Crystal & Symmetry & System & Theory & Remark & Result \\
\hline
W/o-HfO2/W stack in short circuit ((001)-oriented Pca2_1 film, (110)-oriented metal) & - & d = 8 cation planes, bcc W electrodes pseudomorphically strained to the film, abrupt single-domain model, fluorite-referenced polarization (cubic reference), per top-interface outermost cation −1/2 O, +1/2 N, polarization facing the top interface & r2SCAN+rVV10 & the same calculation in HSE06 missed its lab check & conduction-band offset from the electrode Fermi level (P away from the interface) 1.72 eV; Schottky barrier for electrons ΦBn (P toward the contact) 1.38 eV; p-type Schottky barrier with polarisation pointing away from the interface 3.23 eV; hole barrier height for polarization directed toward the interface 3.57 eV \\
zinc-blende boron phosphide & F-43m & interstitial F, charge state +1 & r2SCAN + T-matrix & not checked against measurements; rough, as an atom is too loosely held to be harmonic; its structure depends on the supercell's size & lowest-lying phonon scattering resonance frequency, phase-shift derived, sharp or broad 0.94 THz \\
the aqueous cleavage of the Sc-N bond of Sc(OH)F(H2O)-NHSc(OH)2(H2O) (a cluster model of ScN) by water & - & 3 further explicit waters, in pure water, hydrolysis & r2SCAN-D4/SMD//B3LYP-D4 & this method missed its lab check; the change with temperature is unreliable; the metal has fewer neighbors than in many solids, so may react far more easily than its film; the metal may hold too few waters; ωB97M-V's barriers on metals are below measured ones; forms with a further bridge, which can be much lower, were left out & log10 of the Eyring rate constant per bond (s⁻¹) in pure water at 80 °C 6.2; log10 of the Eyring rate constant per bond (s⁻¹) in pure water at 160 °C 6.7 \\
lanthana & P-3m1 & A-type structure, pulled in tension along [2-1-10], other stress components fully relaxed & DFT (r2SCAN) & - & minimum phonon frequency over q-points commensurate with a small supercell at a tensile strain of 5% (excluding acoustic modes at Γ, imaginary given as negative) 0.76 THz \\
interstitial O near the interface of amorphous SiO2 on monolayer MoS2 & - & 0.1 Å into the monolayer MoS2 from interface 1, bonded to 1 S at charge 0, bonded to 1 S at charge -2, Fermi level at the VBM of monolayer MoS2, against O2 molecules & r2SCAN+rVV10 & one site in one model; not checked against measurements & E_f (q = 0) -0.81 eV \\
carbon & Fd-3m & interstitial Na at the 90° Shockley partial, Burgers vector 1/6⟨112⟩, line along ⟨110⟩, glide plane (111), core structure: glide set, with the double-period reconstruction, one defect per 10.1 Å of line & DFT (r2SCAN) & not checked against measurements & +1/0 charge-state transition energy at the dislocation core, referenced to the bulk valence band edge 1.90 eV; 0/-1 charge-state transition energy at the dislocation core, referenced to the bulk valence band edge 3.00 eV; -1/-2 charge-state transition energy at the dislocation core, referenced to the bulk valence band edge 3.77 eV; charge transition level ε(+1/0) in the bulk, relative to the VBM 3.20 eV; charge transition level ε(0/-1) in the bulk, relative to the VBM 3.87 eV \\
rutile germania & - & Mo substitutional on Ge, charge 0, spin 1, about D2h symmetry, nucleus: Ge with 6 O at 1.88 to 1.90 Å, 3.45 Å from the atom with the most spin, mean of 4 alike & hybrid DFT (HSE06) & the isotropic part lacks core polarization & ⁷³Ge principal hyperfine coupling constant of smallest magnitude -4.74 MHz; ⁷³Ge principal hyperfine coupling constant of intermediate magnitude -4.74 MHz; principal component of A(⁷³Ge) with the largest absolute value -5.30 MHz \\
metathesis reaction ScBr3 + SiCl4 → ScBr2Cl + SiBrCl3 in the gas phase & - & - & transition-state theory with Eckart tunneling on ωB97M-V//ωB97X-D3(BJ) & not checked against measurements & log10 of the high-pressure-limit rate constant (cm³ molecule⁻¹ s⁻¹) at 100 °C -21.2; log10 of the high-pressure-limit rate constant (cm³ molecule⁻¹ s⁻¹) at 200 °C -19.9; log10 of the high-pressure-limit rate constant (cm³ molecule⁻¹ s⁻¹) at 300 °C -19.0; log10 of the high-pressure-limit rate constant (cm³ molecule⁻¹ s⁻¹) at 400 °C -18.3 \\